Within HSE06, a silicon substitutional on hafnium paired with a silicon substitutional on hafnium (Si_Hf–Si_Hf) in ferroelectric orthorhombic hafnia (charge -1, spin 1/2, about C1 symmetry, nucleus: O with 2 Si at 1.69 to 1.81 Å and 1 Hf at 2.53 Å, 1.69 Å from the atom with the most spin) (remark: this charge is never the stable one; the electron may be partly the host's own; the sign means little, as η is near 1) is found to have a ¹⁷O nuclear quadrupole coupling e²Qq/h of -5.06 MHz and a η_Q of 0.90.